Relaxed structures from a DFT study of interstitial O near the interface of amorphous HfO2 on amorphous Al2O3

They can include metastable forms and reference structures, such as a clean host or a free molecule. Learned potentials proposed many of the starting structures, and made any amorphous part.

A periodic cell (Al52Hf40O159, charge -1, net moment 1 μB), relaxed in r2SCAN:
251
Lattice="11 0 0 0 11 0 0 0 23.3476" pbc="T T T"
Al 3.272 7.14 0.012
O 0.765 4.458 0.151
Hf 0.023 6.427 0.295
Hf 1.193 9.496 0.374
Hf 4.708 2.291 0.452
O 9.731 2.993 0.546
O 3.737 5.449 0.534
O 2.501 0.107 0.61
O 6.938 7.257 0.584
Hf 8.148 1.868 0.839
Hf 4.508 9.962 1.011
Hf 8.042 8.918 1.094
O 10.191 9.381 1.109
O 1.579 7.57 1.205
O 4.311 7.854 1.331
O 9.55 7.463 1.376
O 8.405 0.034 1.516
O 7.489 5 1.593
O 1.024 1.823 1.656
O 6.285 9.768 1.834
O 5.073 3.788 1.938
Hf 5.337 5.881 1.854
O 4.455 1.184 2.04
O 10.219 5.389 2.074
Hf 0.07 3.599 2.202
O 1.202 9.764 2.515
O 7.061 1.841 2.675
Hf 2.414 0.676 2.789
O 3.635 9.959 2.822
O 1.683 4.335 3.004
Hf 2.77 8.098 3.146
Hf 10.563 8.459 3.056
O 8.416 9.09 3.196
Hf 8.469 5.252 3.325
O 3.804 6.344 3.29
Hf 7.313 10.917 3.373
O 6.571 6.459 3.494
O 9.517 3.394 3.564
Hf 5.289 2.67 3.652
O 1.032 7.237 3.778
O 3.489 1.851 4.148
O 9.404 6.994 4.134
O 1.236 0.887 4.421
O 7.063 3.981 4.367
O 8.919 0.537 4.497
Hf 2.598 5.124 4.518
O 4.501 4.297 4.565
Hf 7.46 7.935 4.723
O 6.303 9.729 4.722
O 10.706 9.195 4.941
Hf 8.349 2.485 5.053
O 3.157 8.429 5.068
O 6.406 1.55 5.156
Hf 10.746 0.132 5.477
O 1.868 3.513 5.537
Hf 5.77 5.537 5.633
O 7.786 6.045 5.709
O 5.723 7.54 5.857
O 1.464 6.064 6.048
Hf 10.677 7.195 5.961
Hf 4.637 9.279 6.011
O 4.129 0.235 6.081
Hf 2.606 1.639 6.069
O 10.146 5.124 6.063
O 10.276 2.076 6.164
O 8.513 8.635 6.226
O 3.921 5.624 6.734
O 1.402 0.038 6.809
O 4.29 2.798 6.879
O 8.151 3.218 6.891
Hf 0.683 4.169 7.019
Hf 5.614 1.248 7.18
O 0.982 8.231 7.285
Hf 8.5 5.16 7.445
O 9.899 10.642 7.415
O 7.711 0.87 7.491
O 6.373 5.019 7.522
Hf 7.919 9.873 7.574
Hf 2.623 6.959 7.688
O 5.873 10.13 7.665
O 1.614 2.456 7.826
O 9.683 6.956 7.791
O 3.74 8.697 7.874
Hf 9.422 1.833 8.059
Hf 0.661 9.944 8.338
O 10.103 3.839 8.396
Hf 4.758 4.162 8.393
O 1.498 5.381 8.429
O 3.88 0.825 8.667
O 5.922 2.491 8.82
O 4.101 5.962 9.322
O 0.007 0.853 9.356
O 8.389 9.242 9.353
Hf 4.303 9.964 9.432
O 8.418 5.523 9.503
Hf 2.209 1.691 9.61
O 3.213 3.547 9.664
O 2.132 10.363 9.733
Hf 9.454 7.354 9.813
O -0.001 8.717 9.899
O 8.848 2.224 9.966
O 2.214 7.341 9.955
O 5.796 8.49 10.03
Hf 2.191 5.255 10.313
O 5.898 0.015 10.375
O 0.806 3.784 10.548
Hf 9.588 4.078 10.497
Hf 5.551 2.011 10.771
O 5.599 4.052 10.814
Hf 4.55 7.165 10.893
O 10.555 6.068 10.985
Hf 7.259 9.635 11.05
O 3.703 1.513 11.236
O 3.648 8.99 11.245
Hf 10.206 0.851 11.267
Hf 1.529 8.905 11.34
O 8.401 7.888 11.472
O 1.279 1.452 11.59
O 8.279 0.28 11.743
O 8.261 4.469 12.03
O 3.216 5.971 12.022
O 6.156 6.532 12.038
O 10.157 2.707 12.092
Al 6.525 4.784 12.053
O 10.978 10.123 12.095
Al 0.862 3.18 12.221
O 6.463 2.071 12.623
Al 2.74 1.213 12.72
Al 10.75 6.288 12.748
O 1.12 7.463 12.833
Al 7.516 7.356 12.96
O 6.86 9.114 12.992
O 0.635 4.781 13.093
O 2.122 10.459 13.21
Al 8.12 1.344 13.283
O 2.234 2.914 13.357
O 4.235 0.653 13.65
O 9.082 6.349 13.556
Al 2.739 6.62 13.637
O 9.816 0.733 13.681
O 6.588 4.598 13.843
Al 0.327 10.667 13.865
Al 8.377 4.551 13.957
O 3.545 8.201 14
Al 5.628 1.566 14.132
O 8.629 2.813 14.272
Al 3.575 10.023 14.256
O 7.018 0.495 14.495
O 4.371 5.871 14.49
Al 1.518 4.081 14.671
O 6.762 7.303 14.73
Al 6.838 9.734 14.657
O 0.858 1.193 14.887
Al 10.206 2.104 14.91
Al 4.908 7.538 15.018
Al 5.393 4.614 15.117
O 1.94 5.833 15.075
O 10.822 9.63 15.216
O 10.83 3.797 15.338
O 5.185 9.507 15.288
O 5.233 2.804 15.36
O 8.222 9.18 15.618
O 8.42 5.188 15.788
O 3.055 10.785 15.779
Al 8.202 7.295 15.885
Al 2.188 1.328 16.034
O 2.403 3.187 15.983
O 9.975 7.066 16.205
O 9.636 1.201 16.326
Al 10.233 5.162 16.43
Al 9.328 10.401 16.362
Al 0.053 8.439 16.503
O 4.33 7.359 16.684
Al 2.25 6.237 16.816
O 5.856 4.872 16.873
Al 4.343 10.289 16.998
Al 5.505 2.392 17.133
O 1.616 7.904 17.156
O 5.281 0.725 17.312
Al 7.643 4.634 17.329
O 7.248 2.825 17.367
O 0.705 5.487 17.358
O 7.368 7.158 17.487
Al 8.514 1.631 17.585
O 10.354 9.674 17.647
O 8.018 10.953 17.625
O 2.48 1.532 17.741
Al 2.54 3.371 17.777
Al 5.627 7.625 17.822
O 9.57 4.335 17.921
O 3.19 5.172 17.892
O 5.535 9.343 18.04
O 2.954 10.045 18.204
O 4.404 3.157 18.392
Al 4.905 4.973 18.445
Al 2.102 8.635 18.698
Al 6.891 10.23 18.728
O 1.165 3.53 18.938
Al 0.144 5.032 19.04
O 7.62 5.099 19.073
Al 2.685 0.488 19.246
O 9.147 2.008 19.157
O 5.338 6.572 19.174
Al 8.011 6.944 19.28
Al 10.694 10.341 19.267
O 0.855 0.611 19.541
O 9.735 6.834 19.505
O 7.659 8.831 19.52
Al 8.817 3.802 19.593
O 0.673 8.947 19.717
O 3.068 7.889 19.93
O 1.117 6.232 19.97
O 6.731 0.397 20.13
Al 0.996 2.289 20.187
O 2.753 1.978 20.272
O 5.357 4.42 20.253
Al 3.983 3.192 20.382
O 9.469 10.728 20.444
O 10.266 4.202 20.538
Al 10.986 7.511 20.504
O 3.774 10.633 20.544
Al 8.308 1.231 20.584
Al 2.691 6.287 20.784
O 7.849 3.003 20.875
Al 5.722 6.075 20.99
O 7.274 6.959 21.015
O 2.992 4.511 21.121
Al 3.963 8.869 21.143
Al 7.239 8.702 21.232
Al 5.285 0.287 21.275
O 5.078 2.221 21.405
O 5.646 9.353 21.533
Al 6.389 3.474 21.631
O 4.317 6.945 21.714
O 0.51 2.422 21.895
O 10.964 7.998 22.229
Al 9.613 10.576 22.213
O 8.568 0.998 22.361
Al 10.374 3.819 22.362
O 6.385 5.075 22.399
O 1.93 6.325 22.424
O 8.354 9.31 22.452
O 9.406 5.43 22.738
O 3.055 8.92 22.748
O 0.261 10.992 22.729
Al 2.506 4.54 22.899
O 5.177 0.378 23.056
Al 1.391 1.5 23.247
O 2.842 2.767 23.218
O 6.623 2.72 23.286
Al 7.745 5.759 23.334

A periodic cell (Al52Hf40O159, charge -2), relaxed in r2SCAN:
251
Lattice="11 0 0 0 11 0 0 0 23.3476" pbc="T T T"
Al 7.961 5.343 0.02
Al 3.313 7.222 0.077
Al 0.731 1.504 0.201
O 0.703 4.526 0.167
Hf 0.033 6.625 0.286
Hf 1.198 9.575 0.339
O 2.209 0.314 0.494
Hf 4.743 2.19 0.463
O 3.712 5.543 0.627
O 7.122 7.042 0.695
Hf 8.3 1.902 0.77
Hf 4.551 9.942 1.047
Hf 8.004 8.784 1.058
O 10.289 2.102 1.174
O 9.983 8.187 1.204
O 1.726 7.732 1.276
O 4.451 7.827 1.374
O 8.434 10.905 1.377
O 1.613 2.318 1.709
O 7.446 4.866 1.711
Hf 5.451 5.819 1.817
O 6.304 9.665 1.877
O 5.042 3.72 1.963
O 10.113 5.552 1.965
O 4.514 1.008 2.071
Hf 0.125 3.771 2.208
O 0.697 10.067 2.316
O 3.28 9.89 2.589
Hf 2.423 0.809 2.744
O 7.195 1.819 2.651
O 1.603 4.598 3.149
Hf 2.893 7.957 3.123
Hf 10.635 8.536 3.142
O 8.479 9.054 3.165
Hf 7.435 10.892 3.268
Hf 8.481 5.284 3.384
O 3.95 6.279 3.389
O 6.614 6.476 3.521
O 9.598 3.538 3.639
Hf 5.373 2.643 3.658
O 1.105 7.361 3.818
O 3.561 1.85 4.157
O 9.472 7.018 4.165
O 1.3 0.916 4.43
O 7.099 3.974 4.381
O 8.987 0.55 4.478
O 4.591 4.215 4.641
Hf 2.722 5.093 4.644
Hf 7.515 7.962 4.728
O 6.373 9.758 4.687
Hf 8.417 2.5 5.034
O 3.286 8.525 4.993
O 10.751 9.223 5.048
O 6.47 1.585 5.2
Hf 10.806 0.17 5.473
O 1.922 3.489 5.57
Hf 5.83 5.55 5.605
O 7.852 6.029 5.684
O 5.807 7.561 5.89
Hf 10.734 7.199 5.994
Hf 4.73 9.294 6.014
O 4.198 0.25 6.116
Hf 2.668 1.624 6.083
O 10.208 5.14 6.106
O 1.524 6.076 6.066
O 10.34 2.099 6.178
O 8.546 8.643 6.246
O 3.962 5.656 6.692
O 1.458 0.036 6.818
O 4.323 2.8 6.929
O 8.214 3.223 6.883
Hf 0.722 4.152 7.04
Hf 5.686 1.27 7.178
O 1.046 8.227 7.312
Hf 8.545 5.16 7.446
O 9.947 10.666 7.424
O 7.769 0.883 7.518
O 6.419 5.03 7.5
Hf 7.975 9.888 7.592
Hf 2.678 6.961 7.72
O 5.935 10.153 7.688
O 1.648 2.44 7.849
O 9.717 6.973 7.803
O 3.792 8.704 7.865
Hf 9.476 1.834 8.069
Hf 0.699 9.949 8.344
O 10.144 3.842 8.418
Hf 4.834 4.157 8.413
O 1.535 5.375 8.437
O 3.944 0.854 8.737
O 6.005 2.5 8.823
O 4.145 5.962 9.305
O 0.047 0.849 9.376
O 8.434 9.244 9.367
Hf 4.334 9.968 9.433
O 8.447 5.523 9.499
Hf 2.225 1.691 9.643
O 3.267 3.539 9.659
O 2.166 10.37 9.731
Hf 9.487 7.351 9.823
O 0.047 8.697 9.9
O 8.901 2.214 9.977
O 2.28 7.335 9.963
O 5.818 8.486 10.026
Hf 2.239 5.226 10.312
O 5.912 0.006 10.407
Hf 9.61 4.078 10.511
O 0.866 3.753 10.556
Hf 5.527 1.997 10.749
O 5.617 4.047 10.785
Hf 4.555 7.175 10.891
O 10.578 6.043 10.986
Hf 7.281 9.625 11.052
O 3.674 9.005 11.25
Hf 10.219 0.863 11.284
O 3.689 1.534 11.277
Hf 1.551 8.906 11.361
O 8.421 7.873 11.471
O 1.281 1.438 11.628
O 8.292 0.272 11.735
O 8.259 4.456 12.017
Al 6.523 4.772 12.043
O 3.234 5.949 12.011
O 6.165 6.521 12.021
O 10.184 2.731 12.104
O 10.984 10.11 12.084
Al 0.893 3.183 12.246
O 6.454 2.047 12.59
Al 2.734 1.198 12.756
Al 10.762 6.274 12.752
O 1.127 7.451 12.82
Al 7.521 7.338 12.953
O 6.868 9.095 12.977
O 0.673 4.785 13.101
O 2.116 10.427 13.214
Al 8.111 1.324 13.272
O 2.248 2.904 13.393
O 9.089 6.33 13.537
O 4.234 0.604 13.643
O 9.827 0.733 13.648
Al 2.738 6.573 13.636
O 6.578 4.576 13.826
Al 0.324 10.649 13.862
Al 8.366 4.538 13.954
O 3.527 8.167 13.977
Al 5.623 1.533 14.093
O 8.617 2.795 14.25
Al 3.569 9.988 14.263
O 4.366 5.836 14.448
O 7.01 0.461 14.466
Al 6.814 9.698 14.649
Al 1.524 4.068 14.72
O 6.743 7.288 14.709
O 0.858 1.174 14.88
Al 10.206 2.102 14.886
Al 4.88 7.5 15.004
Al 5.378 4.58 15.113
O 1.95 5.817 15.097
O 10.803 9.601 15.191
O 5.237 2.758 15.314
O 10.811 3.797 15.326
O 5.16 9.454 15.266
O 8.201 9.158 15.606
O 8.402 5.192 15.757
O 3.044 10.775 15.782
Al 8.168 7.279 15.886
O 2.371 3.16 16.031
Al 2.161 1.318 16.067
O 9.943 7.071 16.21
O 9.629 1.183 16.281
Al 9.304 10.389 16.339
Al 10.217 5.173 16.432
Al 0.037 8.434 16.509
O 4.218 7.29 16.651
O 5.823 4.913 16.835
Al 2.288 6.236 16.846
Al 4.289 10.255 17.021
Al 5.524 2.306 17.075
O 1.599 7.906 17.169
O 5.351 0.619 17.299
O 7.253 2.817 17.288
Al 7.577 4.651 17.287
O 0.689 5.511 17.358
Al 8.51 1.625 17.536
O 7.294 7.119 17.458
O 10.353 9.71 17.618
O 7.996 10.947 17.573
O 2.454 1.492 17.775
Al 5.525 7.507 17.812
Al 2.587 3.324 17.857
O 9.524 4.371 17.898
O 3.14 5.14 17.966
O 5.452 9.24 18.001
O 4.448 3.111 18.185
O 2.915 10.06 18.23
Al 4.847 4.833 18.517
Al 6.792 10.227 18.618
Al 2.054 8.655 18.712
O 1.112 3.505 18.949
Al 0.152 5.033 19.029
O 7.528 5.074 19.04
O 9.169 1.991 19.097
O 5.248 6.47 19.178
Al 7.925 6.942 19.249
Al 10.662 10.382 19.246
Al 2.666 0.513 19.301
O 7.588 8.842 19.436
Al 8.756 3.793 19.52
O 9.634 6.946 19.518
O 0.833 0.624 19.625
O 0.619 8.983 19.682
O 6.679 0.354 20.044
O 1.01 6.307 20.003
O 3.014 7.94 19.973
O 2.721 2.045 20.286
Al 0.956 2.306 20.256
O 5.126 4.354 20.416
O 9.393 10.712 20.391
Al 8.224 1.228 20.479
O 10.184 4.268 20.469
Al 10.89 7.594 20.517
O 3.74 10.646 20.556
O 7.688 2.948 20.664
Al 2.586 6.381 20.817
O 7.155 6.96 20.927
Al 3.745 3.208 21.042
Al 5.66 6.023 21.03
O 2.711 4.652 21.132
Al 7.19 8.681 21.137
Al 5.281 0.271 21.247
Al 3.947 8.9 21.167
O 5.115 2.103 21.42
O 5.632 9.352 21.495
Al 6.375 3.404 21.651
O 4.279 6.967 21.754
O 0.391 2.47 21.969
Al 9.416 10.556 22.144
Al 10.332 4.027 22.242
O 0.109 8.24 22.207
O 8.438 1.006 22.269
O 6.449 5.031 22.403
O 8.291 9.218 22.423
O 1.9 6.469 22.518
O 9.545 5.926 22.571
O 3.143 9.017 22.835
O 3.264 3.098 22.874
O 10.905 10.925 22.937
O 5.131 0.282 23.044
Al 2.474 4.694 22.965
O 8.863 3.698 23.144
O 6.577 2.645 23.328

A periodic cell (Al52Hf40O159, charge +1, net moment 1 μB), relaxed in r2SCAN:
251
Lattice="11 0 0 0 11 0 0 0 23.3476" pbc="T T T"
O 6.475 2.51 0.049
Hf 0.103 6.731 0.041
O 0.703 4.617 0.08
O 7.292 7.722 0.098
O 9.503 3.339 0.531
O 3.645 5.321 0.513
Hf 5.228 9.324 0.454
Hf 4.542 1.968 0.645
Hf 1.721 9.686 0.606
Hf 8.206 1.916 0.802
O 2.429 0.601 0.997
O 4.662 7.459 1.135
O 1.942 7.591 1.099
O 10.453 8.532 1.114
Hf 8.465 9.124 1.091
O 0.632 2.292 1.312
O 8.766 0.093 1.506
O 7.414 5.394 1.544
O 3.656 9.668 1.722
O 6.584 9.824 1.757
Hf 5.252 5.581 1.876
O 5.007 3.588 1.955
O 10.367 6.076 2.039
Hf 10.963 4.121 2.145
O 0.063 1.682 2.343
O 4.786 1.02 2.384
O 1.351 9.622 2.621
O 7.346 1.91 2.755
Hf 3.069 8.018 2.86
O 1.612 4.414 3.031
Hf 10.855 8.089 3.142
Hf 2.952 0.202 3.168
O 8.583 9.03 3.167
O 3.939 6.296 3.333
Hf 8.274 5.413 3.428
Hf 7.479 10.963 3.353
O 6.499 6.56 3.53
O 9.501 3.776 3.568
Hf 5.354 2.646 3.776
O 1.509 7.128 3.777
O 9.463 6.958 4.24
O 3.579 1.835 4.286
O 7.028 4.051 4.341
O 3.533 9.471 4.29
O 1.429 0.749 4.449
O 9.044 0.575 4.496
O 4.472 4.288 4.599
Hf 2.531 5.257 4.599
Hf 7.455 8.038 4.715
O 6.452 9.866 4.729
O 10.866 9.078 4.93
Hf 8.464 2.56 4.987
O 6.517 1.609 5.212
Hf 10.86 0.056 5.434
O 1.894 3.58 5.589
Hf 5.642 5.66 5.59
O 7.694 6.12 5.711
O 5.693 7.713 5.791
Hf 4.667 9.427 6.02
O 10.311 2.112 6.13
O 1.229 6.083 6.084
O 4.196 0.368 6.184
Hf 2.627 1.718 6.187
O 9.977 5.138 6.182
Hf 10.429 7.232 6.169
O 8.596 8.645 6.205
O 3.72 6.106 6.325
O 1.427 0.051 6.866
O 8.086 3.191 6.854
O 4.345 2.888 7.049
Hf 0.585 4.177 7.011
Hf 5.701 1.327 7.223
O 0.87 8.233 7.356
O 9.918 10.633 7.356
O 6.195 5.076 7.467
Hf 8.344 5.119 7.489
O 7.748 0.845 7.599
Hf 7.946 9.867 7.594
O 5.893 10.152 7.619
Hf 2.487 6.986 7.703
O 3.621 8.788 7.723
O 1.547 2.481 7.869
O 9.464 6.976 7.9
Hf 9.463 1.815 8.058
O 10.024 3.83 8.415
O 1.451 5.358 8.426
Hf 0.624 9.977 8.398
O 3.846 0.849 8.717
Hf 4.888 4.075 8.682
O 6.028 2.405 8.962
O 4.082 5.947 9.26
O 10.962 0.819 9.37
O 8.371 9.287 9.394
Hf 4.221 9.958 9.409
O 8.316 5.469 9.543
Hf 2.172 1.712 9.654
O 3.162 3.562 9.684
O 2.102 10.369 9.766
O 2.223 7.346 9.933
Hf 9.395 7.344 9.9
O 10.964 8.687 9.934
O 8.856 2.176 9.972
O 5.735 8.477 9.965
Hf 2.135 5.242 10.314
O 5.787 10.956 10.416
O 0.77 3.756 10.55
Hf 9.534 4.046 10.514
O 5.557 4.011 10.799
Hf 5.553 1.904 10.896
Hf 4.489 7.168 10.858
O 10.509 6.037 10.998
Hf 7.186 9.617 11.069
O 3.612 8.99 11.243
Hf 10.128 0.849 11.296
O 3.665 1.554 11.278
Hf 1.484 8.912 11.387
O 8.323 7.88 11.499
O 1.23 1.433 11.6
O 8.177 0.286 11.763
O 8.192 4.418 12.029
Al 6.468 4.778 12.05
O 3.187 5.955 12.008
O 6.095 6.519 12.013
O 10.112 2.703 12.111
O 10.923 10.114 12.1
Al 0.82 3.163 12.233
Al 2.691 1.199 12.743
O 6.407 2.071 12.71
Al 10.713 6.262 12.769
O 1.084 7.443 12.826
Al 7.44 7.33 12.984
O 6.782 9.097 13.002
O 0.607 4.763 13.086
O 2.073 10.438 13.208
Al 8.06 1.325 13.335
O 2.18 2.882 13.379
O 9.028 6.313 13.539
Al 2.725 6.596 13.639
O 4.196 0.62 13.655
O 9.77 0.726 13.673
O 6.532 4.605 13.834
Al 0.279 10.658 13.87
Al 8.321 4.525 13.952
O 3.508 8.191 14.016
Al 5.566 1.53 14.212
O 8.568 2.793 14.299
Al 3.52 10.004 14.271
O 6.973 0.467 14.536
O 4.329 5.88 14.516
Al 1.47 4.053 14.674
O 6.72 7.29 14.743
Al 6.795 9.706 14.673
O 0.801 1.162 14.923
Al 10.151 2.08 14.933
Al 5.351 4.614 15.12
O 1.903 5.799 15.055
Al 4.869 7.538 15.052
O 10.765 9.593 15.175
O 10.774 3.77 15.315
O 5.153 9.492 15.327
O 5.162 2.82 15.364
O 8.178 9.158 15.627
O 8.361 5.174 15.779
O 3.017 10.764 15.789
Al 8.167 7.272 15.896
O 2.346 3.172 15.997
Al 2.156 1.305 16.051
O 9.947 7.028 16.161
O 9.544 1.163 16.335
Al 10.173 5.128 16.402
Al 0.025 8.402 16.442
Al 9.274 10.367 16.369
O 4.347 7.393 16.732
Al 2.176 6.177 16.796
O 5.827 4.852 16.875
Al 4.379 10.261 16.988
Al 5.442 2.403 17.13
O 1.599 7.862 17.081
O 5.225 0.743 17.231
Al 7.62 4.561 17.311
O 0.659 5.41 17.315
O 7.19 2.779 17.355
O 7.365 7.194 17.517
Al 8.436 1.579 17.619
O 10.338 9.633 17.598
O 8.02 10.879 17.74
O 2.462 1.532 17.758
Al 2.48 3.375 17.782
O 9.505 4.291 17.895
O 3.163 5.175 17.899
Al 5.638 7.643 17.86
O 5.589 9.359 18.145
O 2.987 10.026 18.18
O 4.362 3.157 18.426
Al 4.892 4.967 18.444
Al 2.145 8.596 18.596
Al 6.998 10.1 18.914
O 1.103 3.505 18.956
Al 0.043 5.009 18.991
O 7.545 5.053 19.045
Al 2.714 0.461 19.218
O 9.049 2.049 19.181
O 5.382 6.547 19.199
Al 10.731 10.327 19.175
O 9.737 6.723 19.286
Al 7.995 6.876 19.275
O 0.889 0.573 19.538
Al 8.718 3.801 19.628
O 0.709 8.923 19.579
O 7.705 8.706 19.749
O 1.111 6.2 19.845
O 3.104 7.844 19.838
Al 0.998 2.252 20.175
Al 10.959 7.479 20.248
O 6.775 0.337 20.258
O 2.747 1.912 20.319
O 5.338 4.375 20.311
Al 3.964 3.165 20.376
O 9.543 10.795 20.357
O 10.154 4.288 20.544
O 3.903 10.565 20.477
Al 8.32 1.26 20.629
Al 2.668 6.25 20.666
O 7.779 3.02 20.978
Al 5.734 5.992 20.98
Al 4.036 8.804 21.026
O 2.923 4.478 21.067
O 7.375 6.744 21.087
Al 5.267 0.374 21.265
O 5.036 2.178 21.417
Al 7.429 8.492 21.542
O 4.322 6.863 21.648
O 5.734 9.146 21.705
Al 6.307 3.42 21.785
O 0.44 2.47 21.869
O 10.782 7.966 21.905
Al 9.873 10.693 22.076
Al 10.301 3.978 22.339
O 1.926 6.39 22.305
O 8.832 1.114 22.356
O 8.6 9.532 22.444
O 6.298 5.053 22.536
O 3.217 8.903 22.655
Al 2.447 4.502 22.833
O 9.43 5.661 22.761
O 0.493 10.925 22.814
O 5.059 0.219 23.042
Al 1.403 1.569 23.14
O 2.808 2.765 23.199
Al 7.719 5.962 23.154
Al 3.337 7.02 23.254
